When MoF4 adsorbed on Si-terminated Mo5Si3(110) is calculated with r2SCAN+rVV10//rev-vdW-DF2 (remark: the same calculation in rev-vdW-DF2 missed its lab check on binding energies), the ΔG of adsorption at 200 °C and a pressure of 10 Pa, harmonic adsorbate model is -1.00 eV, the ΔG of adsorption at 300 °C and a pressure of 10 Pa, harmonic adsorbate model is -0.70 eV and the ΔG of adsorption at 400 °C and a pressure of 10 Pa, harmonic adsorbate model is -0.40 eV.

When diffusion of interstitial Ti in o-hafnium dioxide (Pca21, #29) (path: the lowest for long-range travel along one line, charge +2) is calculated with PBEsol (remark: depends on the cell's size; a change of spin could lower the barrier; the supercell may bias an open shell's anisotropy; not checked against measurements), the slope of migration energy vs. tensile biaxial strain in the (001) plane is -42 meV/% and the dE_m/dε (uniaxial stress ∥ [100], tensile ε > 0) is -34 meV/%.

We ran RPBE on indium cluster containing 6 atoms, supported on molybdenum(110) (lowest form found, unreacted with the surface) (remark: the same calculation in r2SCAN+rVV10 missed its lab check; a larger cell may hold a lower, longer shape) and found that its −E_form per atom of the adsorbed cluster, relative to isolated adatoms (positive = stable) is 0.14 eV, its energy to remove one atom from the cluster as an isolated adatom is 0.18 eV, its cluster binding energy per atom with respect to atoms in vacuum (> 0 if bound) is 2.71 eV, its energy required to break up into separate 4- and 2-atom clusters on the surface is 0.17 eV and its energy required to break up into separate 3- and 3-atom clusters on the surface is 0.25 eV.

We ran r2SCAN+rVV10 on the reaction 1/2 S2(g) → S(surface) on S/Ir(111) with 7.9 S atoms nm⁻² adsorbed on the originally clean surface (0.76 nm² cell) (remark: this method missed its lab check) and found that its mean energy of reaction for building up this coverage from zero is -2.60 eV and its mean differential reaction energy over the coverage step from 5.2 per nm² to this coverage is -1.32 eV.